Crystal	Space group	System	Theory	Remark	Result
Al2 Lu1 Ni1	Cmcm	r2SCAN structure, axes a < c < b	r2SCAN + Boltzmann transport with a constant mean free path	this method missed its lab check; so anisotropic that a polycrystal's value can lie far from the mean	apparent carrier concentration from the magnitude of the mean Hall coefficient at 295 K 2.24 ×10²² cm⁻³; μ_H(295 K) per nm of mean free path 1.67 cm²/Vs
ZrIr	Cmcm	averaged over orientations, single crystal with fully diffuse surfaces	PBEsol + a Boltzmann size-effect model	not checked against measurements; its bulk resistivity comes from a calculation that missed its lab check	ρ(295 K) of a square wire, w = h = 5 nm 72.6 uOhm cm; ρ(295 K) of a square wire, w = h = 10 nm 46.7 uOhm cm; ρ(295 K) of a square wire, w = h = 20 nm 33.5 uOhm cm; ρ(295 K) of a square wire, w = h = 50 nm 25.6 uOhm cm
H interstitial near the amorphous HfO₂/amorphous In₃GaZn₂O₈ interface	-	0.6 Å into the amorphous HfO2 from interface 1, bonded to 1 O at charge +1, bonded to 2 Hf + 1 Zn at charge -1	r²SCAN	one site in one model; a metastable level in HSE06; the same calculation in HSE06 missed its lab check	thermodynamic charge-state transition energy (0/-1) measured from the valence band top of amorphous In₃GaZn₂O₈ 0.59 eV
amorphous InGaZnO4 (cooled at 270 K/ps)	-	O atom (of a hydroxyl; neighbours Ga at 1.93 Å (which has 4 O), Ga at 2.05 Å (5 O), In at 2.57 Å (5 O); H at 0.982 Å; 0.98 Å from the defect) at interstitial H (charge +1; as a hydroxyl; nearest metals Ga at 2.3 Å, Ga at 2.5 Å, In at 3.2 Å, Ga at 3.4 Å and In at 3.5 Å)	r²SCAN	not checked against measurements; a learned potential made the glass; includes a lasting rearrangement of the glass; without the cell's charged background, about 0.2 eV higher per unit of positive charge; with the core hole its sign may differ	O 1s binding energy shift without final-state effects, relative to the O average in the defect-free film 1.66 eV; initial-state O 1s core-level binding energy shift relative to the same atom in the defect-free structure 1.25 eV
the gas-phase reaction CH3C(O)CHCO → CH3C(CH)O + CO	-	-	rev-vdW-DF2//PBE0-D3(BJ)	not checked against measurements; a ground state's spin is unsure	ΔH_rxn at 298 K 346.1 kJ mol⁻¹
alpha-Al₂O₃	R3̄c	point defect Oᵢ, net spin 1 μB at charge -1 and 0 μB at charge -2	DD-r2SCAN + one-dimensional multiphonon theory with HSE06 coupling	one charge is never the lowest (negative U); from an extrapolated curve; other routes probably dominate; depends on where the coupling is taken; such values missed their lab check badly, and real capture can be far faster	σ_p(T = 300 K) for direct multiphonon capture of a hole at a defect of charge -2 4.5e-17 cm²
diamond cubic Si	Fd-3m	Ge on Si's site next to interstitial F, charge -1, atom: Si with 1 F at 1.88 Å, 3 Si at 2.37 Å and 1 Ge at 2.48 Å, 1.9 Å from the defect	HSE06 ΔSCF on r2SCAN geometries	such values missed their lab check; one k-point can split like atoms by about 0.3 eV; the frozen core may make Si's shifts 10 to 20% too large	E_B(Si 2p) − E_B(Si 2p, perfect crystal) -0.03 eV
two-atom system of uncharged In and W in free space	-	lowest electronic state found, head-on collision, by centre-of-mass energy	scalar-relativistic Hartree-Fock	not checked against measurements; lacks spin-orbit coupling, which matters here	distance of closest approach r_0 at E = 1 eV 2.373 Å; distance of closest approach r_0 at E = 3 eV 2.159 Å; distance of closest approach r_0 at E = 10 eV 1.862 Å; distance of closest approach r_0 at E = 30 eV 1.567 Å; distance of closest approach r_0 at E = 100 eV 1.249 Å
encounter complex for gas-phase conversion of Ni(CH₂CHCH₂)₂ and AlCl₃ into Ni(CH₂CHCH₂)Cl and Al(CH₂CHCH₂)Cl₂ by ligand exchange	-	singlet	r2SCAN-D4//ωB97X-D3(BJ)	not checked against measurements	enthalpy minus the summed enthalpies of the isolated reactants, all at 298 K -72.9 kJ mol⁻¹
the aqueous conversion of [Ti(HCO3)(OH)3(H2O)2] (distorted octahedral, singlet, ligand bound by 1 O, protonated at O) to [TiO(HCO3)(OH)(H2O)2] (square pyramidal, singlet, ligand bound by 1 O, protonated at O)	-	balanced by liquid water; ligand, in any protonation state: carbonate	r2SCAN-D4/SMD//B3LYP-D4 with no outer waters	not checked against measurements	standard Gibbs free energy change at 25 °C 17.8 kJ mol⁻¹
gas-phase reaction Ta(OMe)5 + H2O → Ta(OH)(OMe)4 + MeOH	-	-	transition-state theory on r2SCAN-D4//PBE0-D3(BJ)	not checked against measurements; the saddle lies below the separated products; the reactants first form a complex; the barrier from the reactants' complex may be much higher	log10(k_obs/s⁻¹) under pseudo-first-order conditions, 100 Pa co-reactant, 200 °C 4.5; log10(k_obs/s⁻¹) under pseudo-first-order conditions, 100 Pa co-reactant, 300 °C 4.0; log10(k_obs/s⁻¹) under pseudo-first-order conditions, 100 Pa co-reactant, 400 °C 3.7
hcp Ru(0001) / 3 atomic planes of Ta-terminated WC-type TaN(0001) / hcp Ru(0001) junction	-	listed from the bottom up, matched at 16:13:16 surface cells, strained by up to 1.4%, each crystal's close-packed rows turned from the last one's by 14° then 14°	GGA-PBEsol	the same calculation in r2SCAN missed its lab check; an idealized interface; a layer is distorted or partly rebuilt; a lower structure may exist	adhesion energy per unit area at the upper Ru/TaN interface 5.97 J/m^2